Computed values

formula  system  theory  remark  result
baddeleyite-type hafnium(IV) oxide  complex formed by Sn on the Hf site and C on the O site, charge +1, spin 1/2, on the O site with 3 Hf at a mean 2.08 Å, about C1 symmetry, nucleus: O with 3 Hf at 2.10 to 2.16 Å, 2.72 Å from the atom with the most spin  HSE06  this charge is never the stable one  ¹⁷O Fermi contact term -12.3 MHz; ¹⁷O anisotropic hfi parameter (A∥ − a)/2 -5.40 MHz; quadrupolar coupling constant χ of oxygen-17 1.25 MHz; EFG asymmetry parameter η 0.53; spin-up minus spin-down electron count in the atom's Voronoi cell 0.035 electrons; net s-electron spin within the atom's projector augmented-wave sphere 0.002 electrons
amorphous SiO$_2$ with a surface OH concentration of 4.1 per nm²  reaction O-H* + SiH(NMe2)3 → O-SiH(NMe2)2* + HNMe2 (first ligand exchange), surface supercell of 1.45 nm²  rev-vdW-DF2//r²SCAN+rVV10  r2SCAN+rVV10 missed its lab check on barriers; a higher saddle may lie on the way; a lower path may exist; one patch of a glass that a learned potential made; the saddle covers only a later part of the step; the saddle covers only part of the step  activation energy of the reverse reaction starting from the adsorbed products 0.58 eV